Simulation summary

We ran r²SCAN with HSE06 band edges on an As-on-O substitution (As_{O}) in inverse spinel Zn2SnO4 [P4_122] (Wyckoff site 8d, coordinated by 3 Zn and 1 Sn at an average distance of 2.04 Å) (remark: a lower state may be missing; such peaks were too low in GaN; this method missed its lab check on levels) and found that its emission peak if radiative (hole capture at charge -1) is 2.33 eV. We ran r²SCAN+rVV10 with HSE06 band edges on Nb on Cd's site in wurtzite CdSe [P63mc] (remark: such peaks were too low in GaN) and found that its emission peak if radiative (electron capture at charge +2) is 0.63 eV. We ran r²SCAN with HSE06 band edges on a vanadium-on-Ta substitution in LiNbO3-type LiTaO3 (remark: such peaks were too low in GaN; this method missed its lab check on levels) and found that its emission peak if radiative (hole capture at charge -1) is 2.25 eV. We ran r²SCAN with HSE06 band edges on the Pd interstitial (Pd_{i}) in ferroelectric LiNbO3 [R3c] (remark: a lower state may be missing; an unsure finite-size correction; a charge may not be stable; the guest may have taken a host atom's site; such peaks were too low in GaN) and found that its emission peak if radiative (electron capture at charge +4) is 1.47 eV. When the Zn interstitial (Zn_{i}) in Al4Sb3As [P-43m] (ordered phase of the alloy) is calculated with r²SCAN+rVV10 with HSE06 band edges (remark: a lower state may be missing; such peaks were too low in GaN), the emission peak if radiative (hole capture at charge 0) is 0.72 eV. When K on Cd's site in zinc-blende CdS [F-43m] is calculated with r²SCAN with HSE06 band edges + a polaron self-interaction correction (remark: a charge may not be stable; such peaks were too low in GaN; this method missed its lab check on levels), the emission peak if radiative (electron capture at charge 0) is 0.89 eV. When a Pt-on-Zn substitution (Pt_{Zn}) in ZnSe is calculated with r²SCAN with HSE06 band edges (remark: such peaks were too low in GaN), the emission peak if radiative (hole capture at charge -1) is 1.47 eV.